DFT results

Mo₂IrB₂ (Pnnm, orthorhombic) by r2SCAN → calculated band gap 0.00 eV
Tl2PbTe2 (R3m) by HSE06 → calculated band gap 0.21 eV
YGaF₆ (Fm3̄m, cubic) by r2SCAN0 → calculated band gap 10.41 eV
Ho₂S₃ (R3̄c, rhombohedral) by r2SCAN+rVV10 (remark: 4f levels left out) → calculated band gap 2.86 eV; vs lab value: Ho2S3 (monoclinic, P21/m): band gap = 2.58 eV